Computed values

- tetragonal In2Au4K [I4/mcm, no. 140]: r²SCAN Au–Au nearest-neighbor distance 2.78 Å, shortest Au–In distance 2.82 Å, shortest K–Au distance 3.40 Å